First-principles data

Crystal & Space group & System & Theory & Calculated energy band gap [eV] \\
\hline
HfTi2V6Mn3 & Immm & -1.2% biaxial strain in the (001) plane & HSE06 & 0.00 \\